Silver at the manganese position in Li2MnSnSe4 (space group I-4) (1 in 4) was studied in BEEF-vdW (remark: doubtful: the moment doesn't fit the electron count, so bands are partly filled on this k-mesh), where its net magnetic moment of the simulation cell (spin only) equals 4.574 μ_B and its largest on-site spin moment equals 4.229 μ_B.

Within r2SCAN meta-GGA, a (110)-cut slab of Ni2AgSi (about 8 Å thick (on the ordered crystal's own axes), with Zn for the outermost Ag) is found to have a work function Φ of 4.6 eV.

ZnBi2O6 (space group P-31m) was studied in DFT (PBEsol) (remark: without LO-TO splitting), where its highest-frequency Γ mode without LO–TO splitting equals 535 1/cm.

Germanium at the tin position in TlSn2Br5 (space group Fmmm) (1 in 8) was studied in HSE06+SOC (remark: doubtful: the cells may differ in a second way, such as a distortion that only some of them made, so their differences needn't come from the stated change), where its theoretical width of the largest electronic gap close to E_F equals 3.258 eV and its theoretical energy gap between occupied and unoccupied states equals 3.258 eV.